First-principles data

## rearranged form of amorphous Si3N4 with NH2 and NH, one impact of a neutral 25 eV Ar atom, incident along the normal, on a line that passes 1.12 Å from N 4.2 Å below the top and 0.41 Å from Si 5.2 Å below the top, slab at 0 K, depths below the host's highest atom, negative above it
r²SCAN molecular dynamics results
remark: the total energy wasn't well conserved; one trajectory, not a mean; a learned potential made the glass
E_kin of the slab at 274.4 fs: 5.29 eV

## adsorbate-free Ru(0001), one impact of a neutral 25 eV Cl atom, θi = 0° from the normal, aim point 0.1 Å off the topmost Ru, impact parameter b = 0.10 Å (top Ru) and 1.48 Å (Ru, 2.0 Å deep), T_slab = 0 K, depth = 0 at the topmost host atom, positive downward
r²SCAN molecular dynamics results
remark: one trajectory, not a mean
E_kin of the slab at 38.6 fs: 9.45 eV
E_kin of the slab at 81.4 fs: 6.32 eV
E_kin of the slab at 123.4 fs: 4.20 eV

## adsorbate-free W(100), one impact of a neutral 8 eV He atom, target at 0 K, bombarded at normal incidence, line of incidence 0.70 Å from W in the surface plane and 1.64 Å from W 1.5 Å beneath it, depth zero at the highest host atom, negative on the vacuum side
r²SCAN molecular dynamics results
remark: one trajectory, not a mean
E_kin of the slab at 19.8 fs: 0.35 eV
E_kin of the slab at 23.5 fs: 0.34 eV
E_kin of the slab at 30.5 fs: 0.32 eV
E_kin of the slab at 37.4 fs: 0.26 eV
E_kin of the slab at 40.8 fs: 0.23 eV
E_kin of the slab at 47.6 fs: 0.18 eV

## Si(100)-2×1 fully covered by H-Si-Si-H dimers, one impact of a neutral 50 eV Ar atom, incident along the normal, on a line that passes 1.92 Å from Si 1.2 Å below the top and 0.14 Å from Si 2.5 Å below the top, slab at 0 K, depths below the host's highest atom, negative above it
r²SCAN molecular dynamics results
remark: one trajectory, not a mean
E_kin of the slab at 27 fs: 4.69 eV
E_kin of the slab at 28.2 fs: 9.73 eV
E_kin of the slab at 122.5 fs: 3.93 eV
E_kin of the slab at 247.9 fs: 4.00 eV
E_kin of the slab at 373.3 fs: 3.29 eV
E_kin of the slab at 498.7 fs: 2.88 eV

## clean m-HfO2(-111), one impact of a neutral 25 eV He atom, incident along the normal, aimed at a point 0.1 Å from the highest Hf atom, on a line that passes 1.69 Å from O at the top and 0.10 Å from Hf 0.9 Å below the top, slab at 0 K, depths below the host's highest atom, negative above it
r²SCAN molecular dynamics results
remark: one trajectory, not a mean
E_kin of the slab at 13.4 fs: 2.07 eV
E_kin of the slab at 15.4 fs: 2.02 eV
E_kin of the slab at 17.3 fs: 1.95 eV
E_kin of the slab at 57.4 fs: 0.78 eV

## graphite(0001) surface, one impact of a neutral 5 eV Ar atom, projectile launched 45° from the normal, aimed to miss one top-layer carbon atom by 1.90 Å and another by 1.47 Å, 0 K substrate, depths taken from the highest host atom, negative above it
r²SCAN molecular dynamics results
remark: the total energy wasn't well conserved; one trajectory, not a mean
E_kin of the slab at 1.3 fs: 0.00 eV
E_kin of the slab at 15.6 fs: 0.01 eV
E_kin of the slab at 28.6 fs: 0.06 eV
E_kin of the slab at 44.2 fs: 0.38 eV
E_kin of the slab at 49.4 fs: 0.53 eV
E_kin of the slab at 62.4 fs: 0.91 eV

## adsorbate-free Pt(111), one impact of a neutral 4 eV Xe atom, projectile launched 45° from the normal, aimed to miss one top-layer platinum atom by 0.97 Å and another by 1.34 Å, 0 K substrate, depths taken from the highest host atom, negative above it
r²SCAN molecular dynamics results
remark: one trajectory, not a mean
E_kin of the slab at 430.8 fs: 0.57 eV

## adsorbate-free Mo(110), one impact of a neutral 15 eV Ar atom, arriving at 90° to the surface plane, directed at a point 0.1 Å from the center of the broadest gap among the uppermost atoms, line of approach 1.56 and 1.72 Å from two top molybdenum atoms, target at 0 K, depths beneath the host's outermost atom, negative toward the vacuum
r²SCAN molecular dynamics results
remark: one trajectory, not a mean
E_kin of the slab at 1.3 fs: 0.00 eV
E_kin of the slab at 8.9 fs: 0.00 eV
E_kin of the slab at 16.6 fs: 0.00 eV
E_kin of the slab at 24.4 fs: 0.01 eV
E_kin of the slab at 32.9 fs: 0.12 eV
E_kin of the slab at 41.6 fs: 1.38 eV

## clean Si0.5Ge0.5(100)-p(2×2) surface with buckled dimers, one impact of a neutral 25 eV Ar atom, target at 0 K, bombarded at normal incidence, line of incidence 0.80 Å from Ge in the surface plane and 1.81 Å from Ge 1.5 Å beneath it, depth zero at the highest host atom, negative on the vacuum side
r²SCAN molecular dynamics results
remark: one trajectory, not a mean
E_kin of the slab at 1.2 fs: 0.00 eV
E_kin of the slab at 7.1 fs: 0.00 eV
E_kin of the slab at 13.1 fs: 0.00 eV
E_kin of the slab at 19.2 fs: 0.10 eV
E_kin of the slab at 26.2 fs: 2.47 eV
E_kin of the slab at 28 fs: 4.51 eV

## a-SiO2 surface model carrying 1.4 free OH per square nanometre, one impact of a neutral 50 eV Ar atom, incident at 75° from the normal, on a line that passes 1.57 Å from O 0.6 Å below the top and 1.87 Å from O 0.4 Å below the top, slab at 0 K, depths below the host's highest atom, negative above it
r²SCAN molecular dynamics results
remark: one trajectory, not a mean; a learned potential made the glass
E_kin of the slab at 118.8 fs: 4.94 eV
E_kin of the slab at 160.1 fs: 4.79 eV

## adsorbate-free Cu(111), one impact of a neutral 25 eV H atom, normal impact, aim point at in-plane distances of 0.71 and 1.90 Å from two outermost-layer Cu atoms, sample at 0 K, depths referenced to the topmost host atom, negative outward
r²SCAN molecular dynamics results
remark: the total energy wasn't well conserved; one trajectory, not a mean; leaves out the loss to the electrons, which may be larger
E_kin of the slab at 0.1 fs: 0.00 eV
E_kin of the slab at 1 fs: 0.00 eV
E_kin of the slab at 1.9 fs: 0.00 eV
E_kin of the slab at 2.8 fs: 0.00 eV
E_kin of the slab at 3.8 fs: 0.10 eV
E_kin of the slab at 4.8 fs: 0.24 eV